| Crystal | Space group | System | Theory | Mean distance to the nearest neighbour [Å] | Mean distance from the V site to its 6 nearest neighbours [Å] |
|---|---|---|---|---|---|
| TaVMoP3 | P3m1, no. 156 | in the TaNbMoP3 lattice | PBEsol | 2.467 | 2.433 |